Calculated properties

oxygen vacancy near the SiO2/Si(001) interface, 1.3 Å into the amorphous SiO2 from interface 1, total charge 0, reaction: Si-Si + HF → Si-F + H-Si | hybrid DFT (HSE06) (remark: one path at one site in one model; not checked against measurements) | ETS − EIS: 1.53 eV | activation energy of the reverse reaction: 2.97 eV | reaction energy, ΔE: -1.43 eV